Crystal & Symmetry & Method & R at λ = 450 nm [%] & R at λ = 550 nm [%] & R at λ = 633 nm [%] & R at λ = 650 nm [%] \\
\hline
Th$_5$Sn$_3$ & P6$_3$/mcm & r2SCAN & 54 & 57 & 57 & 58 \\
Hf2ZrZn & P4mm & r2SCAN & 43 & 60 & 60 & 60 \\
Ag$_5$Zn$_3$ & Cmmm & r2SCAN & 70 & 72 & 85 & 87 \\
BaSn$_2$Bi & Cmcm & r2SCAN+rVV10 & 57 & 67 & 68 & 68 \\
La$_2$B$_3$C$_2$ & P2/m & r2SCAN & 45 & 46 & 42 & 42 \\
HfTi$_2$Al$_5$ & I4/mmm & r2SCAN & 52 & 55 & 59 & 59 \\
Pt7InSi2 & I4/mmm & r2SCAN & 57 & 58 & 60 & 60 \\
TaVFe$_2$ & P4/mmm & r2SCAN & 52 & 50 & 53 & 54 \\